Formula, Case, Method, Remark, Result
low-density amorphous InGaZnO4 (5.24 g/cm³), "O atom (neighbours Ga at 1.85 Å (which has 3 O), Ga at 1.91 Å (4 O), In at 2.40 Å (5 O); 2.74 Å from the defect) at an O vacancy holding one H (charge 0; as H on metal; the missing O was bonded to 2 Ga and 1 Zn; nearest metals Ga at 1.7 Å, Ga at 1.8 Å, Zn at 3.1 Å, Zn at 3.4 Å and In at 3.8 Å)", LAK on r²SCAN geometries, a learned potential made the glass; this form is never the stable one in HSE06, net s spin on the atom (in its PAW sphere) 0.006 electrons; net p spin on the atom (in its PAW sphere) 0.067 electrons
non-crystalline Ga-Zn oxide of metal composition Ga:Zn = 1:1, "Ga atom (neighbours O at 1.79, 1.83 and 1.86 Å; nearest metal Zn at 2.69 Å; 1.68 Å from the defect) with the most spin in its sphere at an O vacancy (charge +1; the missing O was bonded to 2 Ga and 1 Zn; nearest metals Ga at 1.7 Å, Ga at 1.9 Å, Zn at 2.6 Å, Zn at 2.8 Å and Ga at 3.3 Å)", LAK on r²SCAN geometries, a learned potential made the glass; it may ionize in a larger cell; this form is never the stable one in HSE06, net s spin on the atom (in its PAW sphere) 0.075 electrons; net p spin on the atom (in its PAW sphere) 0.081 electrons; net d spin on the atom (in its PAW sphere) 0.010 electrons
amorphous Ga-Zn oxide (Ga:Zn = 5:1), "O atom (neighbours Ga at 1.80 Å (which has 3 O), Ga at 1.82 Å (4 O), Zn at 2.08 Å (5 O); 3.03 Å from the defect) at an O vacancy (charge +1; the missing O was bonded to 2 Ga and 1 Zn; nearest metals Ga at 1.9 Å, Ga at 1.9 Å, Zn at 2.6 Å, Ga at 3.1 Å and Ga at 3.3 Å)", HSE06 on r²SCAN geometries, a learned potential made the glass; this form is never the stable one in HSE06, net s spin on the atom (in its PAW sphere) 0.002 electrons; net p spin on the atom (in its PAW sphere) 0.060 electrons
amorphous InGaZnO_x (In/Ga/Zn molar ratio 1/1/2), "O atom (neighbours Ga at 1.81 Å (which has 3 O), Zn at 1.99 Å (4 O), In at 2.10 Å (6 O); 2.8 Å from the defect) at an O vacancy (charge +1; the missing O was bonded to 2 Ga and 1 Zn; nearest metals Ga at 1.5 Å, Ga at 1.8 Å, Zn at 2.0 Å, In at 3.2 Å and Zn at 3.2 Å)", r2SCAN meta-GGA, a learned potential made the glass; the structure isn't a minimum in HSE06; this form is never the stable one in HSE06, net s spin on the atom (in its PAW sphere) 0.003 electrons; net p spin on the atom (in its PAW sphere) 0.055 electrons
amorphous InGaZnO_x (In/Ga/Zn molar ratio 2/3/1), "O atom (neighbours In at 2.11 Å (which has 5 O), Ga at 2.14 Å (5 O), In at 2.20 Å (6 O), In at 2.36 Å (4 O); 3.3 Å from the defect) at an O vacancy holding one H (charge 0; as H on metal; the missing O was bonded to 1 In and 2 Ga; nearest metals In at 1.8 Å, Ga at 1.9 Å, Ga at 2.4 Å, Zn at 2.8 Å and In at 3.0 Å)", LAK on r²SCAN geometries, a learned potential made the glass; this form is never the stable one in HSE06, net s spin on the atom (in its PAW sphere) 0.008 electrons; net p spin on the atom (in its PAW sphere) 0.067 electrons
non-crystalline Ga-Zn oxide of metal composition Ga:Zn = 1:2, "Zn atom (neighbours O at 1.92, 1.97 and 1.98 Å; nearest metal Ga at 2.86 Å; 1.73 Å from the defect) at an O vacancy (charge +1; the missing O was bonded to 2 Ga and 2 Zn; nearest metals Zn at 1.7 Å, Ga at 1.8 Å, Ga at 2.2 Å, Zn at 2.9 Å and Ga at 3.6 Å)", LAK on r²SCAN geometries, a learned potential made the glass; this form is never the stable one in HSE06, net s spin on the atom (in its PAW sphere) 0.025 electrons; net p spin on the atom (in its PAW sphere) 0.034 electrons; net d spin on the atom (in its PAW sphere) 0.017 electrons
amorphous InGaZnO_x (In/Ga/Zn molar ratio 1/3/2), "Ga atom (neighbours O at 1.86, 1.88, 1.88 and 1.94 Å; nearest metal Ga at 3.04 Å; 3.99 Å from the defect) at an O vacancy holding one H (charge 0; as H on metal; the missing O was bonded to 1 Ga and 3 Zn; nearest metals Zn at 1.4 Å, Ga at 1.8 Å, Ga at 3.2 Å, Zn at 3.4 Å and Ga at 3.6 Å)", HSE06 on r²SCAN geometries, a learned potential made the glass; this form is never the stable one in HSE06, net s spin on the atom (in its PAW sphere) 0.002 electrons; net p spin on the atom (in its PAW sphere) 0.002 electrons; net d spin on the atom (in its PAW sphere) 0.000 electrons
non-crystalline In-Zn oxide of metal composition In:Zn = 1:3, "In atom (neighbours O at 2.03, 2.10, 2.13, 2.21 and 2.32 Å; nearest metal Zn at 2.90 Å; 2.37 Å from the defect) at an O vacancy (charge +1; the missing O was bonded to 1 In and 3 Zn; nearest metals Zn at 2.0 Å, Zn at 2.2 Å, In at 2.4 Å, Zn at 2.8 Å and Zn at 3.4 Å)", LAK on r²SCAN geometries, a learned potential made the glass; it may ionize in a larger cell; this form is never the stable one in HSE06, net s spin on the atom (in its PAW sphere) 0.002 electrons; net p spin on the atom (in its PAW sphere) 0.001 electrons; net d spin on the atom (in its PAW sphere) 0.003 electrons
amorphous In-Zn oxide (In:Zn = 1:2), "In atom (neighbours O at 2.11, 2.14, 2.16, 2.20, 2.22 and 2.28 Å; nearest metal Zn at 2.92 Å; 2.82 Å from the defect) at interstitial H (charge 0; as H on metal; nearest metals Zn at 1.7 Å, In at 2.0 Å, Zn at 2.3 Å, In at 2.8 Å and In at 2.9 Å)", r2SCAN meta-GGA, a learned potential made the glass; the structure isn't a minimum in HSE06; this form is never the stable one in HSE06, net s spin on the atom (in its PAW sphere) -0.001 electrons; net p spin on the atom (in its PAW sphere) -0.002 electrons; net d spin on the atom (in its PAW sphere) -0.001 electrons
non-crystalline Ga-Zn oxide of metal composition Ga:Zn = 2:1, "O atom (neighbours Ga at 1.84 Å (which has 3 O), Ga at 1.93 Å (5 O), Zn at 2.09 Å (4 O); 3.57 Å from the defect) at an O vacancy (charge +1; the missing O was bonded to 2 Ga and 2 Zn; nearest metals Ga at 2.2 Å, Ga at 2.3 Å, Zn at 2.4 Å, Zn at 2.6 Å and Ga at 3.5 Å)", HSE06 on r²SCAN geometries, a learned potential made the glass; this form is never the stable one in HSE06, net s spin on the atom (in its PAW sphere) 0.007 electrons; net p spin on the atom (in its PAW sphere) 0.101 electrons
amorphous InGaZnO_x (In/Ga/Zn molar ratio 1/3/6), "Zn atom (neighbours O at 1.87, 2.00, 2.12, 2.18 and 2.33 Å; nearest metal Zn at 2.88 Å; 2.84 Å from the defect) at interstitial H (charge 0; as H on metal; nearest metals Zn at 1.7 Å, Zn at 1.7 Å, Ga at 2.8 Å, Zn at 2.8 Å and Zn at 3.1 Å)", LAK on r²SCAN geometries, a learned potential made the glass; the structure isn't a minimum in HSE06; this form is never the stable one in HSE06, net s spin on the atom (in its PAW sphere) -0.002 electrons; net p spin on the atom (in its PAW sphere) -0.002 electrons; net d spin on the atom (in its PAW sphere) 0.003 electrons
amorphous In-Ga oxide (In:Ga = 1:1), "In atom (neighbours O at 2.10, 2.15, 2.16, 2.17 and 2.23 Å; nearest metal In at 3.23 Å; 5.01 Å from the defect) at interstitial H (charge 0; as a hydroxyl; nearest metals Ga at 2.4 Å, Ga at 2.6 Å, In at 2.7 Å, In at 2.8 Å and Ga at 2.8 Å)", r2SCAN meta-GGA, a learned potential made the glass; this form is never the stable one in HSE06, net s spin on the atom (in its PAW sphere) 0.002 electrons; net p spin on the atom (in its PAW sphere) -0.001 electrons; net d spin on the atom (in its PAW sphere) 0.001 electrons